{"compound": "the aqueous oxidation of the Si-Ge bond of SiH2(OH)-GeH3 (a cluster model of SiGe) by peracetic acid", "system": "3 further explicit waters, etchant at 1 mol/L, multistep oxidation", "method": "ωB97M-V/SMD//B3LYP-D4", "remark": "this method missed its lab check", "electronic energy of the pre-reaction complex with respect to the separated reactants [kJ mol⁻¹]": -37.1, "TS1 electronic energy relative to infinitely separated reactants (Si-O bond forming, 2 H transfers) [kJ mol⁻¹]": 15.5, "ΔEel (separated reactants → INT1 adduct) [kJ mol⁻¹]": 7.5, "Eel(TS2, 2 H transfers) − Eel(separated reactants) [kJ mol⁻¹]": 8.1, "E_elec rel. to isolated reactants (2nd intermediate, adduct) [kJ mol⁻¹]": -24.1, "electronic energy of the third transition state relative to the separated reactants (Si-O forms, Ge-O forms, Si-Ge breaks and O-O breaks) [kJ/mol]": 27.0}
{"compound": "GeH(GeH₃)₂-H + H₂O₂ reaction (Ge–H oxidation, aqueous, Ge cluster model)", "system": "1 further explicit water, etchant at 1 mol/L, one-step oxidation", "method": "ωB97M-V/SMD//B3LYP-D4", "remark": "this method missed its lab check", "electronic energy of the pre-reaction complex with respect to the separated reactants [kJ mol⁻¹]": -21.5, "electronic energy of the exit-channel complex relative to the separated-reactant asymptote [kJ mol⁻¹]": -387.7}